DFT-r2SCAN run on CdHgOTe (I212121), 1 + 1 superlattice (remark: doubtful: two programs disagree under PBEsol) finished: c-axis lattice parameter = 11.49 Å
DFT-PBEsol run on SrAgBi (#186) (remark: doubtful) finished: c-axis lattice parameter = 8.198 Å